compound; system; functional; remark; ΔE vs. bulk α phase (R-3c) + free H2O at 0 K [meV per cation]
12-cation-layer α-Al2O3(10-10) slab (corundum, R-3c) in vacuum; indexed on a 4.8 × 4.8 × 13.0 Å cell, with 3 H2O taken up on each face per 62 Å² cell; LDA on r²SCAN+rVV10 geometries; not checked against measurements; 106.5